When a substitutional germanium impurity at the indium site (GeIn) in InIr$_4$Ti$_3$ (P4/mmm, no. 123) (1 in 4) is calculated with DFT-LDA (remark: doubtful: it includes the strain energy of another functional's geometry), the ΔE$_{sub}$ is -0.39 eV. When GaSe$_4$Zr$_2$ (P2/m, no. 10) is calculated with DFT (PBEsol), the DOS within ~0.4 eV of E$_F$ is 0.345 states/eV per atom. When the IrPt (100) surface (P4/nmm, no. 129) (8.2 Å film) is calculated with r²SCAN+SOC, the surface energy σ is 2.57 J/m2. When a substitutional iron impurity at the tin site (FeSn) in NSc$_2$SnTi (P4/mmm, no. 123) (12.5% Fe) is calculated with HSE06 hybrid DFT (remark: doubtful), the net spin magnetization integrated over the cell is 12.06 μ_B.